First-principles data

Within LAK on r²SCAN geometries, a Zn atom (neighbours O at 1.87 and 1.91 Å; nearest metal In at 2.91 Å; 1.84 Å from the defect) at an O vacancy with one H 3.8 Å away (charge 0; as H on metal; the missing O was bonded to 1 In and 2 Zn; the metals nearest to the vacant site are Zn at 1.8 Å, In at 1.9 Å, Zn at 2.1 Å, Zn at 2.5 Å and Zn at 3.2 Å) in low-density a-InGaZnO4 model with ρ = 5.24 g·cm⁻³ (remark: a learned potential made the glass; this form is never the stable one in HSE06) is found to have a s-projected atomic spin population (PAW sphere) of 0.046 electrons, an on-site p spin magnetisation within the PAW radius of 0.049 electrons and an atomic d spin population ρ_d within the PAW radius of 0.008 electrons.